Computed values

Ti3W2Zn, (110)-oriented film, about 9 Å thick, with Hf for the outermost Ti; HSE; calculated band gap: 0.00 eV
La2AlSi2 (space group #127), neutral La antisite on the Al site (La_Al), 30-atom cell; GGA-PBEsol; electronic DOS in a window of about ±0.4 eV centered on the Fermi energy: 0.493 states/eV per atom
Nb2W2Mo3C7 (space group #156); HSE; formation energy: -0.20 eV per atom
Tl3SeF(100) surface (space group #11), 15.2 Å film; MS0; calculated band gap: 0.78 eV
Sc3Ga4Ge2(10-10) surface (space group #189), 5.9 Å film; r²SCAN; average nearest-neighbor distance: 2.655 Å; film thickness t from the outermost nuclear positions: 4.542 Å; min. internuclear distance: 2.550 Å
Mg5Sc3 (space group #65), neutral Sc-site vacancy (V_Sc) (14-fold site), 32-atom cell, Mg-rich; PET-OMAD-S (machine-learned potential); energy of formation: 0.99 eV
BiSbSeTe2 (space group #166), 2D form, 2 layers; HISS+SOC; calculated band gap: 0.37 eV
WMoGe2Si2(010) surface (space group #38), 9.2 Å film; PET-MAD-S 1.6 (machine-learned potential); surface energy γ: 1.84 J m-2
CoAl7 (space group P2/m), Ge substituting for Al (site 2 of 5), 14.3% Ge; r²SCAN; electronic DOS in a window of about ±0.4 eV centered on the Fermi energy: 0.398 states/eV per atom
Cd6HgS3Te4 (space group R3m), neutral Cd vacancy (site 4 of 6), 42-atom cell; HSE; calculated largest eigenvalue gap in the neighborhood of the Fermi level: 0.514 eV; calculated energy gap between occupied and unoccupied states: 0.000 eV
Y3NbRu4 (space group #123), neutral Ru-site vacancy (V_Ru) (9-fold site), 32-atom cell; r²SCAN; electronic DOS in a window of about ±0.4 eV centered on the Fermi energy: 0.571 states/eV per atom
SnPt2Se6, Pb substituting for Sn in a sheet, 1 in 4; r²SCAN-L; electron affinity (EA): 4.56 eV